Computed values

crystal, space group, case, theory, result
scandium gallium arsenide (Sc10Ga3As3), P-62m, -, DFT (PBEsol), elastic constant C44 62.00 GPa; Poisson's ratio (Hill average) 0.201
hafnium(IV) sulfide, R-3m, "ultrathin sheet, layer count 3", HSE06+D3, cleavage energy 0.25 J/m2
intermetallic V3Al, Pm-3n, "Ru-on-Al substitution (Ru_Al), sublattice concentration 1/8", SevenNet-l3i5 (machine-learned potential), substitution energy -0.80 eV
Mg3Se2Te, Cc, "Sb-on-Te substitution (SbTe), sublattice concentration 1/8", DFT (PBEsol), substitution energy 2.39 eV